amorphous SiO2 with 4.1×10¹⁴ OH/cm², trimethoxy(phenyl)silane adsorbed, 1.45 nm² periodic slab model
functional: transition-state theory on HSE06-D3(BJ)//r2SCAN+rVV10
remark: not checked against measurements; one patch of a glass that a learned potential made; the slab has a lower form
Arrhenius activation energy for molecular desorption (250 °C): 1.52 eV
common logarithm of k_des in s⁻¹ for the molecularly adsorbed species leaving intact at 150 °C: 1.9
common logarithm of k_des in s⁻¹ for the molecularly adsorbed species leaving intact at 250 °C: 5.4
common logarithm of k_des in s⁻¹ for the molecularly adsorbed species leaving intact at 350 °C: 7.7
common logarithm of k_des in s⁻¹ for the molecularly adsorbed species leaving intact at 450 °C: 9.4

bare molybdenum(110), MoCl5 adsorbed on a full inhibitor layer of aniline (bound by aniline → C6H6N* + ½ H2; 2.6 per nm²), 1.54 nm² periodic slab model
functional: transition-state theory on optB88-vdW//r2SCAN+rVV10
remark: not checked against measurements; each molecule is taken to wait as the bound ion; the adsorbed precursor is ionized, so this holds only at about one per cell; with estimated vibrations
Arrhenius activation energy for molecular desorption (400 °C): 1.95 eV
common logarithm of k_des in s⁻¹ for the molecularly adsorbed species leaving intact at 250 °C: -2.0
common logarithm of k_des in s⁻¹ for the molecularly adsorbed species leaving intact at 400 °C: 2.3
common logarithm of k_des in s⁻¹ for the molecularly adsorbed species leaving intact at 550 °C: 4.9

amorphous HfO2 with 6.7×10¹⁴ OH/cm², (cyclopentadienyl)tris(dimethylamido)hafnium adsorbed on a full inhibitor layer of trichloro(propyl)silane (bound by Si(nPr)Cl3 + H* → SiC3H7Cl2* + HCl; 2.5 per nm²), 1.19 nm² periodic slab model
functional: transition-state theory on optB88-vdW//r2SCAN+rVV10
remark: not checked against measurements; one patch of a glass that a learned potential made; with estimated vibrations
Arrhenius activation energy for molecular desorption (250 °C): 0.97 eV
common logarithm of k_des in s⁻¹ for the molecularly adsorbed species leaving intact at 150 °C: 7.6
common logarithm of k_des in s⁻¹ for the molecularly adsorbed species leaving intact at 250 °C: 9.8
common logarithm of k_des in s⁻¹ for the molecularly adsorbed species leaving intact at 350 °C: 11.3

bare tungsten(110), tetrakis(dimethylamido)hafnium adsorbed on a full inhibitor layer of C6H6 (bound by C6H6 → C6H5* + ½ H2; 2.7 per nm²), 1.48 nm² periodic slab model
functional: transition-state theory on r2SCAN+rVV10
remark: not checked against measurements; with estimated vibrations
Arrhenius activation energy for molecular desorption (250 °C): 0.85 eV
log₁₀ of the Arrhenius prefactor for desorption of the intact molecule, in s⁻¹, at 250 °C: 19.1
common logarithm of k_des in s⁻¹ for the molecularly adsorbed species leaving intact at 150 °C: 9.0
common logarithm of k_des in s⁻¹ for the molecularly adsorbed species leaving intact at 250 °C: 10.9
common logarithm of k_des in s⁻¹ for the molecularly adsorbed species leaving intact at 350 °C: 12.2

amorphous Si3N4 with surface densities of 4.3 NH2 and 4.3 NH per nm², dicarbonyl(cyclopentadienyl)(ethyl)ruthenium adsorbed on a full inhibitor layer of acetylacetone (enol) (bound by Hacac + NH2* → C5H7O2* + NH3; 3.4 per nm²), less one molecule per cell,, 1.16 nm² periodic slab model
functional: transition-state theory on ωB97M-V//r2SCAN+rVV10
remark: not checked against measurements; one patch of a glass that a learned potential made; the slab has a lower form; with estimated vibrations
Arrhenius activation energy for molecular desorption (250 °C): 0.82 eV
common logarithm of k_des in s⁻¹ for the molecularly adsorbed species leaving intact at 150 °C: 8.2
common logarithm of k_des in s⁻¹ for the molecularly adsorbed species leaving intact at 250 °C: 10.1
common logarithm of k_des in s⁻¹ for the molecularly adsorbed species leaving intact at 350 °C: 11.3

bare Ru(0001), (cyclopentadienyl)tris(dimethylamido)hafnium adsorbed on a full inhibitor layer of trichloro(propyl)silane (bound by Si(nPr)Cl3 → SiC3H7Cl* + 2 Cl*; 1.3 per nm²), 1.57 nm² cell
functional: transition-state theory on r2SCAN+rVV10
remark: not checked against measurements; with estimated vibrations
Arrhenius activation energy for molecular desorption (250 °C): 2.78 eV
log₁₀ of the Arrhenius prefactor for desorption of the intact molecule, in s⁻¹, at 250 °C: 23.9
common logarithm of k_des in s⁻¹ for the molecularly adsorbed species leaving intact at 150 °C: -9.2
common logarithm of k_des in s⁻¹ for the molecularly adsorbed species leaving intact at 250 °C: -2.9
common logarithm of k_des in s⁻¹ for the molecularly adsorbed species leaving intact at 350 °C: 1.4

amorphous Al2O3 with 7.2×10¹⁴ OH/cm², bis(ethylbenzene)molybdenum adsorbed on a full inhibitor layer of aniline (bound by aniline + OH* → C6H6N* + H2O; 4.5 per nm²), less one molecule per cell,, 1.11 nm² periodic slab model
functional: transition-state theory on HSE06-D3(BJ)//r2SCAN+rVV10
remark: not checked against measurements; one patch of a glass that a learned potential made; the slab has a lower form; with estimated vibrations
Arrhenius activation energy for molecular desorption (250 °C): 0.86 eV
common logarithm of k_des in s⁻¹ for the molecularly adsorbed species leaving intact at 150 °C: 8.2
common logarithm of k_des in s⁻¹ for the molecularly adsorbed species leaving intact at 250 °C: 10.2
common logarithm of k_des in s⁻¹ for the molecularly adsorbed species leaving intact at 350 °C: 11.5

TiN(111), with a full layer of NH in the places of the next N, MoCl5 adsorbed, 0.93 nm² cell
functional: transition-state theory on r2SCAN+rVV10
remark: not checked against measurements; crowded by its periodic images; the adsorbed molecule is an ion
Arrhenius activation energy for molecular desorption (250 °C): 2.35 eV
log₁₀ of the Arrhenius prefactor for desorption of the intact molecule, in s⁻¹, at 250 °C: 16.8
common logarithm of k_des in s⁻¹ for the molecularly adsorbed species leaving intact at 150 °C: -11.2
common logarithm of k_des in s⁻¹ for the molecularly adsorbed species leaving intact at 250 °C: -5.8
common logarithm of k_des in s⁻¹ for the molecularly adsorbed species leaving intact at 350 °C: -2.2
common logarithm of k_des in s⁻¹ for the molecularly adsorbed species leaving intact at 450 °C: 0.4

bare copper(111), HfI4 adsorbed on a full inhibitor layer of pyridine (bound by pyridine → C5H4N* + ½ H2; 4.7 per nm²), less one molecule per cell,, 1.48 nm² periodic slab model
functional: transition-state theory on rev-vdW-DF2//r2SCAN+rVV10
remark: not checked against measurements; the inhibitors move aside, over an unknown barrier; with estimated vibrations
Arrhenius activation energy for molecular desorption (250 °C): 1.07 eV
common logarithm of k_des in s⁻¹ for the molecularly adsorbed species leaving intact at 150 °C: 5.5
common logarithm of k_des in s⁻¹ for the molecularly adsorbed species leaving intact at 250 °C: 7.9
common logarithm of k_des in s⁻¹ for the molecularly adsorbed species leaving intact at 350 °C: 9.5